We ran optB88-vdW on Sb2O3 (Pmmn) and found that its relative energy vs. the Pccn polymorph is 161.1 meV/atom.